First-principles data

Q: What does DFT-LDA give for Pd2B (space group P63/mmc)?
A: The mean density of states in a window of roughly ±0.2 eV centred on E_F is 0.550 states/eV per atom.

Q: What does optB88-vdW give for BaSi2 (space group P63mc)?
A: The mean density of states in a window of roughly ±0.2 eV centred on E_F is 0.165 states/eV per atom.

Q: What does HSE06 hybrid DFT give for TiTaAlC (space group P63mc)?
A: The mean density of states in a window of roughly ±0.2 eV centred on E_F is 0.275 states/eV per atom.

Q: What does r2SCAN-L give for Ta4V2C3 (space group P3m1) (fixed Ta4Nb2C3 cell)?
A: The mean density of states in a window of roughly ±0.2 eV centred on E_F is 0.383 states/eV per atom.

Q: What does r2SCAN meta-GGA give for TaAu (space group P4/nmm)?
A: The mean density of states in a window of roughly ±0.2 eV centred on E_F is 0.706 states/eV per atom and the average electron speed at the Fermi level is 5.526 10⁵ m/s.

Q: What does MS2 give for TaSiAs (space group P4/nmm)?
A: The mean density of states in a window of roughly ±0.2 eV centred on E_F is 0.240 states/eV per atom.

Q: What does r2SCAN meta-GGA give for Sc2NiAs (space group Amm2)?
A: The mean density of states in a window of roughly ±0.2 eV centred on E_F is 0.517 states/eV per atom and the average electron speed at the Fermi level is 3.081 10⁵ m/s.

Task: estimate the vdW-DF3-opt2 result for In4S3SeTe2 (space group R3m) (fixed Sb4S3SeTe2 cell).
Answer: mean density of states in a window of roughly ±0.2 eV centred on E_F 0.181 states/eV per atom

Task: estimate the DFT (PBEsol) result for Ti3Ir2CoAl3 (space group P-62m).
Answer: mean density of states in a window of roughly ±0.2 eV centred on E_F 0.520 states/eV per atom, spin polarization near E_F 19.63 % and maximum atom-resolved spin moment 0.321 μ_B

Q: What does r2SCAN meta-GGA give for TiRuNiAl (space group F-43m) (on the lattice of TiFeNiAl)?
A: The mean density of states in a window of roughly ±0.2 eV centred on E_F is 0.559 states/eV per atom, the average electron speed at the Fermi level is 3.575 10⁵ m/s, the spin polarization near E_F is 9.48 % and the maximum atom-resolved spin moment is 0.406 μ_B.

Q: What does BEEF-vdW give for In4GaAsBi4 (space group R3m)?
A: The mean density of states in a window of roughly ±0.2 eV centred on E_F is 0.116 states/eV per atom.

Q: What does DFT (PBEsol) give for CSi5 (space group Imm2)?
A: The mean density of states in a window of roughly ±0.2 eV centred on E_F is 0.081 states/eV per atom, the Voigt–Reuss–Hill shear modulus is 74.39 GPa, the Young's modulus (Voigt–Reuss–Hill average) is 183.9 GPa, the Hill-averaged Poisson ratio is 0.236, the empirical-model Hv is 11.23 GPa and the v_L (polycrystal) is 9.094 km s⁻¹.

Q: What does revTPSS give for B27 TiSi (sheared by +2.25% between the [100] and [010] axes)?
A: The mean density of states in a window of roughly ±0.2 eV centred on E_F is 0.290 states/eV per atom, the energy relative to the unstrained structure is 3.942 meV/atom and the shearing stress is 3.863 GPa.

Task: estimate the DFT (PBEsol) result for Ca2AuMg (space group P4/mmm) (fixed Ca2AuAg cell).
Answer: mean density of states in a window of roughly ±0.2 eV centred on E_F 0.759 states/eV per atom, average electron speed at the Fermi level 4.839 10⁵ m/s, free-carrier plasma energy averaged over all directions 5.298 eV, ab-plane unscreened plasma frequency 5.292 eV, intraband plasma frequency ω_p (E ∥ c) 5.308 eV and ρ_0λ averaged over transport directions 11.18 10⁻¹⁶ Ω m²

Q: What does mBEEF give for V2CSn MAX phase (space group P63/mmc)?
A: The mean density of states in a window of roughly ±0.2 eV centred on E_F is 0.711 states/eV per atom.

Task: estimate the DFT (PBEsol) result for MoP (space group P-6m2) (+2% biaxial strain parallel to (11-20)).
Answer: mean density of states in a window of roughly ±0.2 eV centred on E_F 0.396 states/eV per atom, average electron speed at the Fermi level 6.166 10⁵ m/s, free-carrier plasma energy averaged over all directions 5.483 eV, ρ_0λ averaged over transport directions 11.11 10⁻¹⁶ Ω m², energy relative to the unstrained structure 16.62 meV/atom and average in-plane normal stress (+ tensile, − compressive) 9.281 GPa